Calculated properties

formula & space group & theory & remark & ΔE$_{mix}$ vs. C2 Ag$_2$In$_2$SeS$_3$ and C2 Ag$_2$Al$_2$SeS$_3$ [meV per atom] \\
\hline
Ag2AlInSeS3 & P1 & PBEsol+D3 & doubtful: it includes the strain energy of another functional's geometry & 0.495 \\